HISS gives the (110) surface of CrAl4 (I4/m) (9.1 Å film) a DOS within ~0.2 eV of EF of 0.335 states/eV per atom, a spin polarisation in the vicinity of the Fermi level of 4.38 % and a largest atomic spin magnetic moment of 3.546 μB.
MN12-SX predicts that Ru substituting for Ge in Sr2GeO4 (P21/c) (1 in 4) (remark: doubtful) has a calculated maximum bandgap in the neighbourhood of the Fermi energy of 3.002 eV.
r²SCAN predicts that rhombohedral FrNbF6(11-20) (R-3) (12.2-Å-thick slab) has a calculated E_gap of 5.98 eV.
r2SCAN+rVV10 gives the neutral point defect C_{i} in tetragonal Pd6CuGa (P4/mmm) (simulation box of 32 atoms) a DOS within ~0.4 eV of EF of 0.762 states/eV per atom.